Calculated properties

formula & space group & system & method & remark & result \\
\hline
a single Mo adatom at a B step (with a triangular microfacet) of Au(111) & - & - & r²SCAN+rVV10 & the adatom is metastable, as it's lower once it enters or rearranges the surface & relative energy of the lower-edge step site (terrace = 0) -0.873 eV \\
gas-phase reaction BBr3(NHMe2) → BBr3 + HNMe2 & - & - & a collision-limit estimate on PBE0-D3(BJ) & not checked against measurements & upper bound on log10(k∞/s⁻¹) at 200 °C 3.2; upper bound on log10(k∞/s⁻¹) at 300 °C 5.9; upper bound on log10(k∞/s⁻¹) at 400 °C 7.8 \\
RuAl (ruthenium aluminide) & No. 221 & Al vacancy & r²SCAN & it's magnetic in only some functionals & relaxation volume in a 216-site supercell -5.1 Å3; minimum distance between the vacant lattice site and Ru 2.46 angstrom \\
amorphous SiO2 & - & one CO2 molecule & transition-state theory on r²SCAN on r²SCAN+rVV10 geometries & not checked against measurements; a learned potential made the glass; may hold only below about 10^4 Pa; uncertain by an order of magnitude or more; a real film may be far more permeable & log₁₀[P/(mol m⁻¹ s⁻¹ Pa⁻¹)] for the dilute gas at 25 °C, 5-cell median -32.6 \\
β-Si3N4(0001) with 6.0 NH2 and 6.0 NH per nm² & - & band of the antisymmetric C-H stretch of CH3 bonded to N (the highest in wavenumber of 3 such; one mode per cell) at the reacting site after the step N-H* + HfCp(NMe2)3 → N-Hf(C5H5)(NMe2)2* + HNMe2, 1.5 nm² cell & r²SCAN+rVV10 & the product may have lower forms & mean bond distance of the stretching bonds 1.092 angstrom; Cartesian interatomic force constant along the bond 30.0 eV/Å² \\
diamond cubic Si & Fd-3m & Zn on Si's site next to interstitial F, charge +1, spin 1, about Cs symmetry, nucleus: Si with 3 Si at 2.32 to 2.34 Å and 1 Zn at 2.42 Å, 4.2 Å from the atom with the most spin, mean of 2 alike & DD-PBE0 on HSE06 geometries & the ground state is unsure; not fully relaxed; sensitive to the k-mesh & N↑ − N↓ in the atom's Voronoi cell 0.196 electrons \\
4H-silicon carbide & No. 186 & F substitutional on C, ground-state structure at each charge state q & r²SCAN & not checked against measurements & relaxation volume (charge state +1, electron reservoir at the VBM) 4.8 Å3; relaxation volume in charge state +1 with the Fermi level at the conduction band minimum 5.2 Å3; dE_f/dε_∥ ((001) biaxial strain, tension positive, charge state +1, E$_{F}$ = E$_{VBM}$) -109 meV/%; dE_f/dε for uniaxial stress ∥ [100] (ε > 0 in tension, q = +1, E$_{F}$ = E$_{VBM}$, min. over orientations) -101 meV/%; maximum strain derivative of the defect formation energy over orientations, uniaxial tension along [100], charge state +1, Fermi level at the VBM 71 meV/% \\
gas-phase dissociation TiCl3(acac)⁺ → TiCl2(acac)⁺ + Cl & - & acac: acetylacetonato & ωB97M-V//ωB97X-D3(BJ) & not checked against measurements & ΔE$_{diss}$(0 K) 0.89 eV \\
the reaction SiBrCl* → SiCl* + Br* on Si-terminated TiSi(210) (axes b < c < a) & - & - & harmonic transition-state theory on optB88-vdW//rev-vdW-DF2 & the same calculation in rev-vdW-DF2 missed its lab check on barriers & log10 of the rate constant of the forward reaction in s⁻¹ at 200 °C 11.9; log10 of the rate constant of the forward reaction in s⁻¹ at 300 °C 12.0; log10 of the rate constant of the forward reaction in s⁻¹ at 400 °C 12.1; log10 of the reverse rate constant in s⁻¹ at 300 °C, per site at unit coverages 11.8 \\
Re (single atom) / free-standing pristine 1L 1H-MoSe$_{2}$ & - & - & HSE06+rVV10 on r²SCAN+rVV10 geometries & the same calculation in r2SCAN+rVV10 missed its lab check; a second code binds it more weakly & maximum binding energy over all sites, relative to the free atom (positive = bound) 2.75 eV; ΔE$_{TS}$ for atom permeation, referenced to the gas-phase atom -0.97 eV \\
Si-Si scission by H2O(l) (Si model cluster: Si(SiH$_{3}$)$_{2}$(OH)-SiH$_{3}$) & - & associative reaction in pure water with 6 more waters included explicitly & ωB97M-V/SMD//B3LYP-D4 & this method missed its lab check & maximum Gibbs energy rise from the reactants or any minimum to a later transition state at 25 °C 95.4 kJ mol⁻¹; log10 of the Eyring rate constant per bond (s⁻¹) in pure water at 25 °C -3.9 \\
SiO2 on Si(001) (model 2) & - & Si dangling bond (backed by three Si, a centre of the Pb family) near the interface, 1.2 Å into the Si from interface 2, total charge 0, reaction: Si-H + H2O → Si-OH + H2 & RPBE & one path at one site in one model; not checked against measurements & initial-state energy relative to the isolated neutral passivated site and gas-phase H$_{2}$O 1.06 eV; final-state energy relative to the isolated neutral passivated site and gas-phase H$_{2}$O 0.76 eV \\
the aqueous conversion of [WO2(H3SiO4)2(H2O)2] (octahedral, singlet, ligand bound by 2 O, protonated at O ×6) to [WO(H3SiO4)2(OH)2(H2O)] (octahedral, singlet, ligand bound by 2 O, protonated at O ×6) & - & balanced by liquid water; ligand, in any protonation state: silicate & ωB97M-V/SMD//B3LYP-D4 with 12 explicit outer waters and a learned potential's vibrations & not checked against measurements; unsure by about 10 kJ/mol & standard Gibbs free energy change at 25 °C 32.0 kJ mol⁻¹ \\
atomic O adlayer on Hf/N-terminated HfN(100) & - & in-plane cell area 1.03 nm² & r²SCAN+rVV10//rev-vdW-DF2 & not checked against measurements; the surface itself rearranges; at best metastable in rev-vdW-DF2; the program warned about an electronic state; may be far too high, as forms that rebuild the surface were set aside & adlayer formation energy per adsorbate at 5.8/nm², with gas-phase O$_{2}$ as the reference state -4.10 eV; adlayer formation energy per adsorbate at 6.8/nm², with gas-phase O$_{2}$ as the reference state -3.90 eV \\
clean Mo(110) & - & reaction MoOCl4 → MoCl4* + O* at a full inhibitor layer of butanethiol (bound by BuSH → C4H9S* + ½ H2; 5.9 per nm²), A = 1.54 nm², P = 10 Pa & transition-state theory on optB88-vdW//r²SCAN+rVV10 & not checked against measurements; each molecule is taken to wait as the bound ion; from a constrained structure, not a true saddle; the inhibitors move aside, over an unknown barrier; the top may be a constrained point on the way into the layer; with estimated vibrations & log10 of the backward rate constant (s⁻¹) at 400 °C 4.5 \\
fluorite CoSi$_{2}$ Σ17 (1 $\bar{5}$ 5)/($\bar{7}$ $\bar{1}$ 1) asymmetric 61.9° grain boundary doped with interstitial carbon & - & MLFF-screened site, rank 1 out of 107 counting from the most stable, areal solute concentration 0.99 atoms/nm² & r²SCAN + Landauer transport & this method missed its lab check on pure metals' clean boundaries; may depend on the cell's size; may not be converged & RA_doped − RA_clean -0.62 fΩ m²; RA 2.34 fΩ m²; average electron reflection coefficient, incident from the (1 $\bar{5}$ 5) grain 65.3 %; average electron reflection coefficient, incident from the ($\bar{7}$ $\bar{1}$ 1) grain 64.9 %; Landauer conductance per unit area 0.2779 ×10¹⁵ S/m² \\